DFT results

At the r2SCAN+SOC level, SrGaAlTe4 (P4/nbm) shows a valence-band spin splitting of 0.00 meV, a coefficient α of the SOC-induced valence-band spin splitting of 0.00 eV Å, a spin-orbit-induced spin splitting in the conduction band of 0.00 meV and a spin-splitting coefficient α for conduction electrons of 0.00 eV Å.